A gain peak (mostly the symmetric N-H stretch of hydrogen-bonded NH2 bonded to two Si) in the infrared difference spectrum (after less before, reacting groups only, field normal to the surface, 20 cm-1 line width) of the step N-MoCl4* + NH3 → N-MoCl3(NH2)* + HCl (earlier: MoCl5 binds at N-H and loses Cl as HCl; one surface proton had also moved) on β-Si3N4(0001) with 6.0 NH2 and 6.0 NH per nm² (1.5 nm² cell) was studied in r2SCAN+rVV10 (remark: not checked against measurements; the product may have lower forms), where its IR band strength gained per cell, quoted for a single line with the same peak height equals 200 km/mol. Within r2SCAN+rVV10, Co(CO)3(NO) on α-quartz SiO2(0001) with 9.7 geminal silanols per nm² (molecular adsorption, coverage 0.70 nm⁻²) (remark: this method missed its lab check) is found to have an adsorption energy (negative if bound) of -0.51 eV. Within r2SCAN+rVV10, a surface N atom (bonded to 5 Ti, and to Si of the adsorbate; level with the adsorbate-free surface's top heavy atom) beside intact adsorbed SiH4 on bare TiN(100) (coverage 0.86 per nm²) is found to have a d_min(N–Ti) of 2.15 angstrom, a distance from N to its farthest bonded Ti neighbor of 2.24 angstrom and a nitrogen–silicon bond distance to the adsorbate of 1.75 angstrom. Within DD-PBE0, an intact N2 molecule in the interstitial space of amorphous In–Ga–Zn oxide (In/Ga/Zn = 1/1/2) (at the edge of a void, where it stays intact as N2 at net charge 0, neither N attached to a metal, electron chemical potential at the CBM, N2 gas reservoir) (remark: a learned potential made the glass; not checked against measurements; without dispersion; one site in one model) is found to have a ΔEf (charge 0) of 0.96 eV. Within HSE06-D3//r2SCAN+rVV10, HI adsorbed on hydroxylated monoclinic HfO2(-111) with 2.3 × 10¹⁴ terminal and 2.3 × 10¹⁴ bridging OH per cm² (molecular adsorption, coverage 0.76 nm⁻²) (remark: not checked against measurements; at best metastable, as a reacted form is lower in r2SCAN+rVV10) is found to have an adsorption energy (negative if bound) of -0.65 eV. Within optB88-vdW//rev-vdW-DF2, the reaction SiH4* + I* → SiH3* + HI* on Si-terminated ZrSi2(021) (axes c < a < b) (remark: not checked against measurements) is found to have a reaction energy with each species adsorbed separately of 0.67 eV. Within transition-state theory on r2SCAN+rVV10, the reaction Ru(C6H6)(chd) → Ru(chd)* + C6H6* (Ru(C6H6)(chd) = (benzene)(1,3-cyclohexadiene)ruthenium) on bare Co(0001) (0.84 nm² cell, gas at 10 Pa) (remark: this method missed its lab check on sticking probabilities; a higher saddle may lie on the way; crowded by its periodic images; the adsorbed molecule has a nearly broken bond; the product can fall back, so it assumes a further step that takes 1 s; the saddle may be that of another motion) is found to have a log10 of the net rate per site in s⁻¹ at 150 °C, for this reaction in the absence of competing ones of 2.7, a log10 of the net rate per site in s⁻¹ at 250 °C, for this reaction in the absence of competing ones of 2.7, a log10 of the net rate per site in s⁻¹ at 350 °C, for this reaction in the absence of competing ones of 2.3 and a log10 of the net rate per site in s⁻¹ at 450 °C, for this reaction in the absence of competing ones of 2.0. Within r2SCAN+rVV10, the reaction Ru(acac)2(CO)2 → C12H13O6Ru* + H* (by C-H scission; Ru(acac)2(CO)2 = bis(acetylacetonato)dicarbonylruthenium) on bare C54 TiSi2(001) surface (1.57 nm² supercell) (remark: not checked against measurements; the slab has a lower form) is found to have a ΔE_rxn (separated reactants → adsorbed products) of -2.73 eV. Within DFT (r2SCAN), a free-standing 0.62 nm diameter [100] nanowire of TaAs (I41md) (6 atoms per repeat, as Ta3As3) is found to have a density of states at the Fermi level of 0.710 states/(eV atom). Within DFT (r2SCAN), a Ga atom (bonded to 4 O; 3.82 Å from the defect) at interstitial H (charge -1; as H on metal; nearest metals Ga at 1.6 Å, Zn at 1.8 Å, Ga at 3.0 Å, Zn at 3.2 Å and Ga at 3.3 Å) in low-density amorphous InGaZnO4 (5.24 g/cm³) (remark: such values missed their lab check; a learned potential made the glass; usually not the lowest form at this charge) is found to have a ⁷¹Ga quadrupolar coupling constant C_Q of 9.9 MHz and an asymmetry ηQ of the quadrupole coupling tensor of 0.25. Within ωB97M-V//ωB97X-D3(BJ), the homogeneous gas-phase protolytic reaction between SiHCl3 and HI producing SiCl3I and H2 is found to have a H(products) − H(reactants) at 298 K of -53.8 kJ/mol, a molar Gibbs energy change on reaction at 100 °C and a pressure of 1 bar of -43.4 kJ/mol, a molar Gibbs energy change on reaction at 200 °C and a pressure of 1 bar of -40.8 kJ/mol, a molar Gibbs energy change on reaction at 300 °C and a pressure of 1 bar of -38.4 kJ/mol and a molar Gibbs energy change on reaction at 400 °C and a pressure of 1 bar of -36.2 kJ/mol. Within ωB97M-V//ωB97X-D3(BJ), MoCl2(NH2)⁺ → MoCl(NH2)⁺ + Cl (gas phase) (remark: not checked against measurements) is found to have a ΔE_diss(0 K) of 3.54 eV. Within rev-vdW-DF2, CH3CHC_ads on molybdenum (110) (remark: this method missed its lab check; some starts fell apart, so it may be short-lived) is found to have a ΔEf [CH4(g)/H2(g) reference] of 1.76 eV. A freestanding 0.59-nm-thick (101)-oriented thin film of MoSi2 (I4/mmm) (6 atomic planes, Si termination top and bottom, bulk-truncated d12(Si–Mo) = 0.99 Å, 300 K, I ∥ [010]) was studied in DFT (r2SCAN) (remark: not checked against measurements), where its ballistic-limit G/W (chemical potential shift Δμ = -0.2 eV) equals 5.44 G₀/nm, its ballistic-limit G/W (chemical potential shift Δμ = -0.1 eV) equals 5.08 G₀/nm, its ballistic-limit G/W (chemical potential shift Δμ = +0.1 eV) equals 4.71 G₀/nm and its ballistic-limit G/W (chemical potential shift Δμ = +0.2 eV) equals 4.43 G₀/nm. An O vacancy (charge +1; the missing O was bonded to 2 Ga and 1 Zn; nearest metals Zn at 1.9 Å, Ga at 1.9 Å, Ga at 2.5 Å, Ga at 3.1 Å and Ga at 3.2 Å) in amorphous Ga-Zn-O with Ga:Zn = 2:1 was studied in HSE06 on r2SCAN geometries (remark: not checked against measurements; a learned potential made the glass; this form is never the stable one in HSE06), where its RMS field spread σB of the whole In, Ga and H EPR hyperfine pattern about its center of gravity equals 73.2 mT, its standard deviation of the complete electron paramagnetic resonance line shape from hyperfine coupling to all indium, gallium and hydrogen nuclei but the single largest contributor equals 3.3 mT and its spin delocalization (participation ratio, fraction of the ~170-atom cell) equals 0.035. Within PBE0-D3(BJ), gaseous TeMe(OiPr) is found to have a μ of 1.58 D, an E_HOMO of -5.86 eV, a calculated HOMO-LUMO separation of 4.64 eV, a zero-point correction of 352.4 kJ/mol, a molar entropy under standard conditions of pressure, 298 K of 400 J/(mol K) and a harmonic vibrational frequency of the most intense IR band of 1145 cm^-1.